Calculated properties

Cs4SnO4 [C2/c]
functional: r²SCAN
total magnetic moment per atom: 0.00 Bohr magnetons per atom

L10 iron palladium
functional: r²SCAN
formation energy per atom: -0.12 eV per atom

Zn7Ga24O4N26 [Imm2]
functional: r²SCAN
ρ_calc: 5.42 g cm⁻³
decomposition energy ΔEd (compound minus competing phases): 82 meV atom⁻¹
cohesive energy per atom: 4.16 eV per atom

ordered W0.5Mo0.5O3 [Pc], temperature: 300
functional: Boltzmann equation in r²SCAN
average lattice thermal conductivity at 300 K from the Boltzmann transport equation with r2SCAN: 6.21 W m-1 K-1
lattice thermal conductivity along the least conductive direction at 300 K (BTE, r2SCAN): 4.83 W m-1 K-1
highest-to-lowest directional ratio of lattice thermal conductivity κl at 300 K obtained by solving the BTE with r2SCAN force constants: 1.78
average phonon linewidth-to-frequency ratio at 300 K from the Boltzmann transport equation with r2SCAN: 1.78 %
off-diagonal share of the lattice thermal conductivity at 300 K from r2SCAN Boltzmann transport: 7.51 %

TlPbZrTaO6 [Aem2], element: Zr
functional: r²SCAN, harmonic
square root of the one-axis MSD of zirconium atoms at 298 K calculated with the r²SCAN functional: 0.066 Å

Y2Zr6N7 [Fm-3m]
functional: GGA-PBEsol
ρ_calc: 6.88 g cm⁻³
decomposition energy ΔEd (compound minus competing phases): 37 meV atom⁻¹
total DOS at the Fermi energy: 0.31 per eV per atom

NdHfSi4C2N5 [Cc]
functional: r²SCAN
modulus of rigidity: 131 GPa
Young's modulus: 322 GPa

NdTiTaO6 [Pc]
functional: r²SCANh
ρ_calc: 7.04 g cm⁻³
decomposition energy ΔEd (compound minus competing phases): 19 meV atom⁻¹

(112) Sr4PdH3O3 surface [I4mm]
functional: r²SCAN+rVV10
surface formation energy: 0.80 J m-2

Ti8NbGa2SbH3 [P4/mmm]
functional: GGA-PBEsol
total magnetic moment per atom: 0.00 Bohr magnetons per atom

Li2SrO [P4/nmm]
functional: r²SCAN
ρ_calc: 2.58 g cm⁻³
decomposition energy ΔEd (compound minus competing phases): 21 meV atom⁻¹
cohesive energy per atom: 3.41 eV per atom
total DOS at the Fermi energy: 0.24 per eV per atom

K4Sr28Pb11Bi28 [P23]
functional: r²SCAN+rVV10
formation energy per atom: -0.72 eV per atom

CuB6AsSe [Pmna]
functional: r²SCAN
ρ_calc: 4.30 g cm⁻³
decomposition energy ΔEd (compound minus competing phases): 171 meV atom⁻¹
cohesive energy per atom: 5.20 eV per atom

K3Sn(B12Br12)Br3 [R3]
functional: r²SCAN
total magnetic moment per atom: 0.00 Bohr magnetons per atom

ScCuSi2As4 [I-4]
functional: r²SCAN
electronic dielectric permittivity εel (r2SCAN meta-GGA): 12.60

SrAgAl3 [I4mm]
functional: r²SCAN
average volume per atom: 21.8 Å3/atom